Task: estimate the r²SCAN result for the (123) surface of Ca3Pd2Zn9 [Immm].
Answer: specific surface energy 0.96 J/m²

Q: What does r²SCAN give for the (10-11) facet of BeCu4Nd [#187]?
A: The specific surface energy is 1.46 J/m².

Task: estimate the r²SCAN result for the (211) facet of spinel Co2O4Zn (treated as non-magnetic) (remark: may be polar).
Answer: specific surface energy 2.33 J/m²

Task: estimate the r²SCAN result for the (10-13) facet of MoN2Ti [#194].
Answer: specific surface energy 1.14 J/m²

Task: estimate the r²SCAN result for the (130) facet of Ge2MgNiO6 [#15].
Answer: specific surface energy 1.11 J/m²

Q: What does r2SCAN+rVV10 give for the (110) facet of Ba3Bi4Li4 [#71]?
A: The specific surface energy is 0.63 J/m².

Task: estimate the r²SCAN result for the (11-20) facet of Chevrel-phase Mo6S8Y.
Answer: specific surface energy 0.57 J/m²

Task: estimate the r²SCAN result for the (110) surface of Ba4InBi4 [P-43n].
Answer: specific surface energy 0.52 J/m²

Task: estimate the r²SCAN result for the (001) facet of Nb2O10Sr5 [#36].
Answer: specific surface energy 0.72 J/m²

Q: What does r2SCAN+rVV10 give for the (110) surface of Ag2GeTe2S [Cmc21]?
A: The specific surface energy is 0.33 J/m².

Q: What does r2SCAN+rVV10 give for the (101) surface of inverse spinel Mg2SnO4 [Imma]?
A: The specific surface energy is 1.72 J/m².

Q: What does r²SCAN give for the (100) surface of LaMoO4 [P21/c] (remark: perhaps lowered by a distortion)?
A: The specific surface energy is 0.50 J/m².

Task: estimate the r²SCAN result for the (11-20) facet of ordered Sr0.5Ca0.5P [#189].
Answer: specific surface energy 0.78 J/m²

Q: What does r2SCAN+rVV10 give for the (116) facet of Hf2Zn [#139]?
A: The specific surface energy is 2.32 J/m².

Task: estimate the r²SCAN result for the (201) facet of B2OsSc [#62].
Answer: specific surface energy 2.60 J/m²

Q: What does r²SCAN give for the (01-18) facet of Hg8Pr3 [#166]?
A: The specific surface energy is 0.73 J/m².